Simulation summary

FeTeSe (space group Pmn21)
functional: PET-OMat-S (machine-learned potential)
ΔE_f: -0.25 eV atom⁻¹

L12 TiAl3 (space group Pm-3m)
functional: DFT-PBEsol
ΔE_f: -0.38 eV atom⁻¹
observed: TiAl3 (I4/mmm): formation enthalpy -34 kcal/mol

trigonal Pt2SSe3 (space group P3m1)
functional: DFT-r2SCAN
remark: doubtful: it includes the strain energy of another functional's geometry
ΔE_f: -0.41 eV atom⁻¹

hexagonal Mn4InO8 (space group P6_3mc)
functional: PBE+U
ΔE_f: -1.91 eV atom⁻¹

tetragonal Zn4ZrP2Bi2 (space group P4/mmm)
functional: DFT-PBEsol
ΔE_f: -0.08 eV atom⁻¹

trigonal Cd5BeSe6 (space group P-3m1)
functional: DFT-PBEsol
ΔE_f: -0.41 eV atom⁻¹

orthorhombic Hf3ZrC3P (space group Pmmm)
functional: DFT (LDA)
remark: doubtful: it includes the strain energy of another functional's geometry
ΔE_f: -1.01 eV atom⁻¹

orthorhombic PbHgSeTe (space group Pmm2)
functional: RPBE+D3
remark: doubtful: it includes the strain energy of another functional's geometry
ΔE_f: -0.15 eV atom⁻¹